Simulation summary

Q: What does r²SCAN-D4//PBE0-D3(BJ) give for the gas-phase reaction Zn(iPr)2 → ZnH(iPr) + propene (remark: not checked against measurements)?
A: The ΔH^‡(298 K), single step is 167.1 kJ mol⁻¹.

Task: estimate the CCSD(T)//PBE0-D3(BJ) result for the gas-phase reaction SiH3(NH2) → SiH2 + NH3 (remark: not checked against measurements).
Answer: ΔH^‡(298 K), single step 305.2 kJ mol⁻¹

Task: estimate the ωB97M(2)//PBE0-D3(BJ) result for the gas-phase reaction Al(Me-amd)(CH3)2 → Al(CH3NC(CH2)NCH3)(CH3) + CH4 (Me-amd: N,N'-dimethylacetamidinate) (remark: the same calculation in ωB97M-V missed its lab check on main-group barriers).
Answer: ΔH‡_298 (single step) 255.8 kJ mol⁻¹

Q: What does PBE0-D3(BJ)//ωB97M-V give for the gas-phase reaction BiH2(vinyl) → BiH3 + C2H2 (remark: not checked against measurements; a lower saddle may have been missed)?
A: The ΔH^‡(298 K), single step is 274.3 kJ mol⁻¹.

Q: What does ωB97M(2)//PBE0-D3(BJ) give for the gas-phase reaction V(NtBu)(OiPr)3 → V(NtBu)(OH)(OiPr)2 + propene (remark: not checked against measurements)?
A: The ΔH^‡(298 K), single step is 255.8 kJ mol⁻¹.

Task: estimate the PBE0-D3(BJ) result for the gas-phase reaction Ag(iPr-amd) + H2O → Ag(OH) + HiPr-amd (iPr-amd: N,N'-diisopropylacetamidinato) (remark: not checked against measurements; the saddle lies below the separated products; the reactants first form a complex; the barrier from the reactants' complex may be much higher).
Answer: enthalpy of activation at 298 K (one step, relative to separated reactants) -65.7 kJ mol⁻¹ and activation entropy at 298 K and 1 bar for a single step, relative to separated reactants -164 J/(mol K)

Q: What does r²SCAN-D4//ωB97X-D3(BJ) give for the gas-phase oxidative addition WCp2 + CH3OH → WH(CH3O)Cp2 (remark: the same calculation in ωB97M-V missed its lab check on activation energies; strong spin-orbit coupling is left out)?
A: The activation enthalpy ΔH‡ at 298 K for the singlet pathway from isolated reactants is 2.9 kJ mol⁻¹.

Q: What does r²SCAN-D4//PBE0-D3(BJ) give for the gas-phase reaction Al(CH3CH(CH2)CH3)2(Me-amd) → Al(CH3NC(CH2)NCH3)(CH3CH(CH2)CH3) + CH3CH(CH3)CH3 (Me-amd: N,N'-dimethylacetamidinate) (remark: the same calculation in ωB97M-V missed its lab check on main-group barriers)?
A: The ΔH‡_298 (single step) is 230.5 kJ mol⁻¹.

Q: What does PW6B95-D3(BJ)//ωB97X-D3(BJ) give for the NbF4 + SiCl3F abstraction channel of the gas-phase NbF5 + SiCl3 reaction (remark: the same calculation in ωB97M-V missed its lab check on activation energies)?
A: The 298 K activation enthalpy for the doublet channel measured from the separated-reactant asymptote is 0.9 kJ mol⁻¹.

Q: What does CCSD(T)//ωB97X-D3(BJ) give for the homogeneous gas-phase protolytic reaction between Zn(C2H5)2 and CH3OH producing Zn(C2H5)(CH3O) and C2H6 (remark: the same calculation in ωB97M-V missed its lab check on activation energies; its basis overbinds saddles with such heavy atoms, so the barrier is probably too low)?
A: The activation enthalpy ΔH‡ at 298 K for the singlet pathway from isolated reactants is 57.4 kJ mol⁻¹.

Task: estimate the CCSD(T)//ωB97X-D3(BJ) result for the gas-phase reaction CH3C(O)OH + cyclo[OSiH2OSiH2] → CH3C(O)OSiH2OSiH2OH (second reactant: a molecular model of a siloxane ring of two Si; surface modeled: silica) (remark: not checked against measurements).
Answer: activation enthalpy ΔH‡ at 298 K for the singlet pathway from isolated reactants -26.7 kJ mol⁻¹

Q: What does r²SCAN-D4//ωB97X-D3(BJ) give for the reaction CuCl(g) + Si2Cl6(g) → Cu(SiCl3)(g) + SiCl4(g) (remark: not checked against measurements; the saddle lies below the separated products)?
A: The activation enthalpy ΔH‡ at 298 K for the singlet pathway from isolated reactants is -61.1 kJ mol⁻¹.

Task: estimate the ωB97M(2)//ωB97M-V result for the gas-phase reaction BiH2(iPr) → BiH3 + propene (remark: not checked against measurements).
Answer: ΔH^‡(298 K), single step 225.0 kJ mol⁻¹

Task: estimate the PW6B95-D3(BJ)//ωB97X-D3(BJ) result for the gas-phase abstraction Rh(MeCp)(chd) + H → Rh(cyclo[C(CH2)CHCHCHCH])(chd) + H2 (chd: 1,3-cyclohexadiene) (remark: the same calculation in ωB97M-V missed its lab check on activation energies).
Answer: 298 K activation enthalpy for the doublet channel measured from the separated-reactant asymptote 14.5 kJ mol⁻¹

Q: What does PW6B95-D3(BJ)//ωB97X-D3(BJ) give for the gas-phase addition reaction of MoO2Cl2 with SiH4 giving MoO(SiH3)(OH)Cl2 (remark: not checked against measurements)?
A: The activation enthalpy ΔH‡ at 298 K for the singlet pathway from isolated reactants is 168.5 kJ mol⁻¹.

Q: What does ωB97M(2)//PBE0-D3(BJ) give for the gas-phase reaction SiH3(NiPr2) + HF → SiH2F(NiPr2) + H2 (remark: not checked against measurements; the barrier from the reactants' complex may be much higher)?
A: The enthalpy of activation at 298 K (one step, relative to separated reactants) is 105.0 kJ mol⁻¹.